{"compound": "low-density amorphous InGaZnO4 (5.53 g/cm³)", "system": "O atom (bonded to 1 In, 1 Ga and 1 Zn; 3.21 Å from the defect) at interstitial H (charge +1; as a hydroxyl; nearest metals Zn at 2.4 Å, Ga at 2.6 Å, Ga at 2.6 Å, In at 3.1 Å and Zn at 3.2 Å)", "method": "DFT (r2SCAN)", "remark": "such values missed their lab check; a learned potential made the glass", "quadrupole coupling C_Q of ¹⁷O [MHz]": 5.93, "field-gradient asymmetry η": 0.34}